Computed values

Fe₂Co₃Ge(101̄0) surface (space group P3̄m1, no. 164), 10.3 Å slab by HISS -> work function Φ 3.72 eV
Pt₄In, thin film exposing the (100) face, ~9 Å slab cut parallel to the {310} planes of the cubic parent structure by HSE06 -> work function Φ 4.99 eV
Fe4IrAl5, (110) film, about 8 Å thick, with Ga for the outermost Al by HSE06 (remark: doubtful) -> work function Φ 4.81 eV
Ca2Ir2In (space group P4/mbm), (100) surface, 10.3 Å film by r²SCAN -> work function Φ 2.92 eV
CoIn₈(101̄0) surface (space group P6̄2m, no. 189), 20.2 Å slab by HSE06 -> work function Φ 4.14 eV
CaMgIn(001) surface (space group Pnma, no. 62), 8.7 Å slab by GGA-PBEsol -> work function Φ 3.20 eV
ScAgGa(101̄0) surface (space group P6̄2m, no. 189), 19.2 Å slab by mBEEF -> work function Φ 3.94 eV
Zr₅Zn(110) surface (space group P4/mmm, no. 123), 6.7 Å slab by HSEsol -> work function Φ 3.92 eV
Y3Sb2Te (space group P-3m1), (10-10) surface, 11.2 Å film by r²SCAN+D3(BJ)-ATM -> work function Φ 3.88 eV
NbVMo₃(001) surface (space group Cmcm, no. 63), 4.4 Å slab by BEEF-vdW -> work function Φ 4.61 eV
MoRu2, (0001) film, about 13 Å thick, with Fe for the outermost Ru by WC -> work function Φ 4.18 eV
LaZrTe₃(100) surface (space group C2/m, no. 12), 12.6 Å slab by GGA-PBEsol -> work function Φ 3.91 eV